Crystal	Space group	Case	Functional	Remark	Result
Ta<sub>4</sub>Al<sub>3</sub>	P6/mmm	neutral Ta antisite on the Al site, 28-atom supercell, Al-rich conditions	r²SCAN+SOC	doubtful: it includes the strain energy of another functional's geometry	E<sub>form</sub> 1.20 eV
RbGd2CuS4	Cmcm	Lu substituting for Gd, 25% Lu	PBEsol	-	unit cell dimension a 3.929 angstrom; b 13.60 angstrom; unit-cell edge length c 13.56 angstrom; ⟨d<sub>NN</sub>⟩ (dopant site, 6-fold coordination) 2.691 angstrom; per-atom volume change ΔV/V<sub>0</sub> -1.630 %
CdZn<sub>4</sub>Se<sub>2</sub>Te<sub>3</sub>	Cm	Sb incorporated on the Te sublattice (site 1 of 3), 5.56% Sb-doped	r2SCAN	-	unit cell dimension a 22.12 angstrom; b 4.224 angstrom; unit-cell edge length c 6.074 angstrom; ⟨d<sub>NN</sub>⟩ (dopant site, 4-fold coordination) 2.592 angstrom; per-atom volume change ΔV/V<sub>0</sub> -0.106 %
Ag<sub>2</sub>Cu<sub>4</sub>Al	R3m	(11-20) face, 5.5 Å slab	EAM (force field)	-	surface energy 1.34 J m-2
Ba<sub>2</sub>Pt<sub>6</sub>SnGe	C2/m	neutral H at an interstitial site, 30-atom host supercell, chemical potentials taken from the elemental phases	PET-OMat-S (machine-learned potential)	-	E<sub>form</sub> 0.02 eV
ordered WS<sub>1.5</sub>Se<sub>0.5</sub>	P1	Cl incorporated on the S sublattice (site 2 of 3), 1 of 18 replaced	r²SCAN+D3(BJ)	-	substitution energy E<sub>sub</sub> 1.65 eV
InGa<sub>5</sub>Se<sub>5</sub>S	Cm	neutral Se self-interstitial, 36-atom host supercell, chemical potentials taken from the elemental phases	r²SCAN+D3(BJ)	-	E<sub>form</sub> 2.24 eV
In2AlPSb2	I-4m2	(100) surface, 6.6 Å film	HSE06	-	ionization potential 5.06 eV
Mo<sub>2</sub>V<sub>2</sub>S<sub>5</sub>Se<sub>3</sub>	P1	In incorporated on the Mo sublattice (next to 3 S and 3 Se), 1 of 4 replaced	rVV10	-	mean density of states in a window of roughly ±0.4 eV centred on E<sub>F</sub> 0.627 states/eV per atom; spin polarisation near the Fermi level 6.46 %; maximum site-projected spin moment 0.521 Bohr magnetons
CoNi<sub>4</sub>Cu	P4/mmm	(101) face, 4.8 Å slab	PBEsol	-	computed electronic band gap 0.00 eV
Ba<sub>2</sub>CuO<sub>3</sub>	Immm	-	PBEsol	doubtful: a missing or small moment may come from starting with too little spin, or none	mean density of states in a window of roughly ±0.4 eV centred on E<sub>F</sub> 0.124 states/eV per atom
CrAl<sub>4</sub>	-	(101)-oriented film, thickness ≈ 12 Å, indexed as {215} in the underlying tetragonal cell, In substituted for the outermost Al	HSE06	-	mean density of states in a window of roughly ±0.2 eV centred on E<sub>F</sub> 0.333 states/eV per atom; spin polarisation near the Fermi level -23.80 %; maximum site-projected spin moment 3.549 Bohr magnetons
Au<sub>2</sub>ZnAl<sub>2</sub>	Pmmn	(010) face, 8.7 Å slab	HISS+SOC	-	computed electronic band gap 0.00 eV
Y2CS	R-3m	N substituting for C, 1 in 7	r2SCAN	-	substitution energy E<sub>sub</sub> -2.64 eV
TeSeO<sub>4</sub>	Pmc2<sub>1</sub>	-	HSE06+D3	doubtful: the cell and its end members may not have kept one structure	enthalpy of mixing ΔH<sub>mix</sub> from the Pmc21 end members SeO<sub>2</sub> and TeO<sub>2</sub> -6.003 meV atom⁻¹
GaAl2BN4	I-4	(100) surface, 8.5 Å film	PBEsol	doubtful: a missing or small moment may come from starting with too little spin, or none	surface energy 4.72 J m-2